Computed values

Calculations on an isolated Pd adatom on a 1T-HfS$_{2}$ monolayer with r2SCAN+rVV10 yield a nearest-neighbor S distance at the lowest-energy site of 2.35 Å, a vertical distance above the outermost atom of the clean surface, at the minimum-energy site of 0.69 Å, a net atomic charge from Bader analysis at the most stable site of 0.02 e and a size of the adatom's Hirshfeld spin moment at its lowest-energy binding site of 0.00 μ_B.

Calculations on a single Ag adatom on monolayer MoS2 under 3% of biaxial tension with r2SCAN+rVV10 yield a nearest-neighbour distance to S at the saddle point for the most facile hop of 2.57 Å, a vertical distance above the clean surface's outermost atom at the saddle of the minimum-barrier hop of 1.98 Å, a q$_{Bader}$ at the saddle point of the easiest hop of 0.35 e and a size of the adatom's Hirshfeld spin moment at the activated state of the easiest hop of 0.32 μ_B.